crystal; symmetry; system; theory; remark; result
W7Mo; Im-3m; dilute Ni solute; DFT (r2SCAN); it replaces Mo; "heat of solution at saturation 1.30 eV; change of volume -3.9 Å³ per solute atom"
cubic Cd3MgS4; No. 215; -; r²SCAN+rVV10; -; volume 24 Å³/atom
orthorhombic IrSr2Ba; No. 63; -; r²SCAN+rVV10; -; formation energy -0.1 eV/atom
Rb2Na3ReO6; C2/m; F on O's site, site 4i at 0.3 0 0.67; r²SCAN with HSE06 band edges; further charges may be stable; emission width at 300 K (hole capture at charge 0) 0.67 eV